crystal  symmetry  case  theory  remark  result
TiB2  P6/mmm  dissolved Ca, rich limits set by the pure elements or spontaneous vacancies, ignoring other compounds  RPBE on r²SCAN geometries  the same calculation in r2SCAN missed its lab check; may not be converged with the cell's size; this route is in doubt  Q (V_Ti mechanism, equilibrium, Ti-rich, from the most stable site) 10.73 eV; activation energy for Ti-vacancy-mediated diffusion at equilibrium under B-rich conditions, referenced to the most stable site 7.62 eV
RuTi  Pm-3m  solute La atoms, rich limits from the elemental reference phases or the onset of spontaneous vacancy formation, neglecting secondary compound phases  DFT (r2SCAN)  this method missed its lab check; this route is in doubt  activation energy for Ti-vacancy-mediated diffusion at equilibrium under Ru-rich conditions, referenced to the most stable site 4.25 eV; Q (V_Ti mechanism, equilibrium, Ti-rich, from the most stable site) 5.94 eV